DFT results

rev-vdW-DF2 predicts that CH3CH2OH adsorbed on the Co (0001) facet has a shortest bond from adsorbate O to surface Co of 2.14 Å, a C-H bond length within the adsorbate of 1.10 Å, a C-C bond length within the adsorbate of 1.51 Å, a C-O bond length within the adsorbate of 1.46 Å and a O-H bond length within the adsorbate of 0.98 Å.